First-principles data

Q: What does MACE-MPA-0 (machine-learned potential) give for tetragonal B$_2$Ce$_2$PdRh$_5$ in I4/mmm?
A: The formation energy is -0.75 eV per atom.

Q: What does DFT-r2SCAN give for rhombohedral Pb$_3$S$_3$SeSn in R3m (remark: doubtful)?
A: The electron effective mass is 0.14 electron masses.

Task: estimate the optB86b-vdW result for PbCdSe2 in P4/mmm.
Answer: density of states within about 0.2 eV of the Fermi level 0.564 states/eV per atom

Task: estimate the optPBE-vdW result for trigonal CdCl$_6$CsIn in P312.
Answer: theoretical band gap 3.40 eV

Task: estimate the GW (G0W0@PBEsol) result for cubic tellurium in Pm$\bar{3}$m.
Answer: density of states within about 0.2 eV of the Fermi level 0.549 states/eV per atom and mean Fermi velocity 16.01 10⁵ m/s

Q: What does DFT-PBEsol give for monoclinic Ca$_2$Fe$_2$N$_3$ in C2/m?
A: The formation energy is -0.69 eV per atom.

Q: What does DFT-PBEsol give for MgZrN2 in P3m1 (remark: without LO-TO splitting)?
A: The highest zone-center phonon is 663 cm⁻¹.

Task: estimate the DFT-r2SCAN result for cubic Hf$_3$Pd in Pm$\bar{3}$n.
Answer: density 13.56 g/cm³, mean distance to the nearest neighbour 2.778 Å, lattice constant a 5.397 Å and mean distance from the Hf site to its 14 nearest neighbours 3.136 Å

Q: What does DFT-PBEsol give for orthorhombic Al$_5$Co$_6$Nb in Cmmm?
A: The formation energy is -0.54 eV per atom.

Task: estimate the DFT-PBEsol result for rhombohedral AgCuSn$_6$ in R$\bar{3}$.
Answer: volume 23.9 Å³ per atom

Q: What does rSCAN give for cubic Pt$_7$Sb in Fm$\bar{3}$m?
A: The density of states within about 0.2 eV of the Fermi level is 1.050 states/eV per atom.

Q: What does SOGGA11 give for hexagonal CaGeMg in P$\bar{6}$2m?
A: The lowest optical phonon at the zone centre (negative if imaginary) is 76.46 cm⁻¹, the onset of strong absorption (10 per μm) is 1.502 eV, the reflectance at 589 nm is 57.36 %, the refractive index at 589 nm is 4.516, the extinction coefficient at 589 nm is 3.456 and the refractive index at 193 nm is 0.843.

Q: What does TM give for orthorhombic ordered NbCoGe$_{0.5}$Si$_{0.5}$ in Pmc2$_1$ (at 16 gigapascals)?
A: The density of states within about 0.4 eV of the Fermi level is 0.495 states/eV per atom.

Task: estimate the DFT-PBEsol result for tetragonal Br$_6$CdCs$_2$Pd in I4/mmm.
Answer: bulk modulus 18 GPa

Q: What does DFT-HSE06 give for VReS2Se2 in P-6m2, hexagonal (on the lattice of ZrVS2Se2)?
A: The theoretical band gap is 0.00 eV.

Q: What does MACE-MPA-0+D3(BJ) (machine-learned potential) give for hexagonal Al$_3$B$_3$Ga$_2$N$_8$ in P$\bar{6}$m2?
A: The lowest optical phonon at the zone centre (negative if imaginary) is -74.93 cm⁻¹.